Computed values

crystal & case & functional & remark & result \\
\hline
periodic stack of TiO2 and GeO2 (100) layers sharing one rutile lattice & 5 cation layers alternating with 1, unstressed P2/m phase, parent rutile axes, single-domain state at 0 K, strain held fixed & r²SCAN+rVV10 with PBEsol's Born charges and ε∞ & this method missed its lab check; undoped rutile TiO2 comes out much too soft & avg. static dielectric constant κ 136; out-of-plane static dielectric constant 68.7; static dielectric tensor component ε_aa 68.7; static permittivity ε_b 92.7; static k value in the c direction 248 \\
t-phase HfO2 (space group P42/nmc) with 3.12 cation% In and 3.12 cation% Ta & zero pressure, one Hf30InTaO64 SQS & HSE06 & the same calculation in r2SCAN+rVV10 missed its lab check; the tetragonal cell is distorted, and is tetragonal only on average; the cell is held, and may deform if free; linear only in small fields; functionals disagree widely & ⟨ε^S⟩, static relative permittivity 30.6; smallest principal value of ε_r^S (static) 18.8; second-largest principal static permittivity at constant strain 29.3; highest principal static relative permittivity at constant strain 43.8 \\